First-principles data

## MnS2 [No. 164], 2D slab, 1 layer
HSE03 results
magnetic moment: 1.00 μB per atom